According to r2SCAN meta-GGA, orthorhombic SrLaAuTe3 (space group Pnma, orthorhombic) has a magnetic moment per atom of 0.0 μB/atom.

According to r2SCAN meta-GGA, Rb2Sn2Te3 (space group I213) has a magnetic moment per atom of 0.0 μB/atom.

According to r2SCAN meta-GGA, rhombohedral Hf2Ta2C2AsP (space group R3m, rhombohedral) has a magnetic moment per atom of 0.0 μB/atom.

At the PBE0 level, LuZn3Hf3F21 (space group Cmc21) shows a magnetic moment per atom of 0.0 μB/atom.

At the DFT (PBEsol) level, rhombohedral BiAuTe2 (space group R3m, rhombohedral) shows a magnetic moment per atom of 0.0 μB/atom.

At the r2SCAN+rVV10 level, trigonal InBi9Sb2 (space group P-3m1, trigonal) shows a magnetic moment per atom of 0.0 μB/atom.

At the r2SCAN meta-GGA level, cubic FeBe4Ge (space group F-43m, cubic) shows a magnetic moment per atom of 0.0 μB/atom.

According to r2SCAN meta-GGA, CaFe2O4-type BaLa2O4 has a magnetic moment per atom of 0.0 μB/atom.

According to r2SCAN meta-GGA, orthorhombic MoTc2Si (space group Ama2, orthorhombic) has a magnetic moment per atom of 0.0 μB/atom.

At the r2SCAN meta-GGA level, LaOs3IrSb12 (space group R-3) shows a magnetic moment per atom of 0.0 μB/atom.

At the r2SCAN+rVV10 level, rhombohedral KB4N4 (space group R3m, rhombohedral) shows a magnetic moment per atom of 0.0 μB/atom.

According to HSE06 hybrid DFT, triclinic In3Ga3TeSe5Cl6 (space group P-1, triclinic) has a magnetic moment per atom of 0.0 μB/atom.

According to rev-vdW-DF2, NF3 (space group R3m) has a magnetic moment per atom of 0.0 μB/atom.

At the r2SCAN meta-GGA level, rhombohedral Mg3Hf5N8 (space group R-3m, rhombohedral) shows a magnetic moment per atom of 0.0 μB/atom.

At the DFT (PBEsol) level, monoclinic Co3BeSi4 (space group C2/m, monoclinic) shows a magnetic moment per atom of 0.0 μB/atom.

At the r2SCAN meta-GGA level, hexagonal Nb3Re2N4 (space group P63/mmc, hexagonal) shows a magnetic moment per atom of 0.0 μB/atom.

At the r2SCAN meta-GGA level, rhombohedral Ta2O3F3 (space group R-3m, rhombohedral) shows a magnetic moment per atom of 0.0 μB/atom.

According to HSE06+D3, tetragonal Ba3Mg2Cd4As6 (space group I4/mmm, tetragonal) has a magnetic moment per atom of 0.0 μB/atom.

According to HSE06 hybrid DFT, trigonal BaGe4O9 (space group P321, trigonal) has a magnetic moment per atom of 0.0 μB/atom.

At the r2SCAN meta-GGA level, monoclinic BiAuO2 (space group P21/m, monoclinic) shows a magnetic moment per atom of 0.0 μB/atom.

At the HSE06 hybrid DFT level, rhombohedral YZnPO (space group R-3m, rhombohedral) shows a magnetic moment per atom of 0.0 μB/atom.

According to r2SCAN+rVV10, monoclinic TcGa2Sn (space group P21/c, monoclinic) has a magnetic moment per atom of 0.0 μB/atom.

According to r2SCAN+rVV10, tetragonal MgHg2Cd2Se5 (space group I-4m2, tetragonal) has a magnetic moment per atom of 0.0 μB/atom.

According to DFT (PBEsol), Ru4Pd2Ag7Zn2Ge2Si (space group P4/mmm) has a magnetic moment per atom of 0.0 μB/atom.

According to r2SCAN meta-GGA, orthorhombic CsRb3Ir4Ta4O24 (space group Pmm2, orthorhombic) has a magnetic moment per atom of 0.0 μB/atom.

At the r2SCAN+rVV10 level, orthorhombic IrPt3Ag4As (space group Amm2, orthorhombic) shows a magnetic moment per atom of 0.0 μB/atom.

According to HSE06 hybrid DFT, cubic BiAs3O6 (space group P4332, cubic) has a magnetic moment per atom of 0.0 μB/atom.

According to r2SCAN+rVV10, BaY3(O2)F9 (space group P-6m2) has a magnetic moment per atom of 0.0 μB/atom.

According to r2SCAN meta-GGA, orthorhombic LiSc2CoC4 (space group Immm, orthorhombic) has a magnetic moment per atom of 0.0 μB/atom.

At the HSE06 hybrid DFT level, ZnAl2As2S (space group Cmc21) shows a magnetic moment per atom of 0.0 μB/atom.

According to r2SCAN+rVV10, cubic InGa3 (space group Pm-3m, cubic) has a magnetic moment per atom of 0.0 μB/atom.

According to r2SCAN meta-GGA, cubic LiPd2Sn (space group Fm-3m, cubic) has a magnetic moment per atom of 0.0 μB/atom.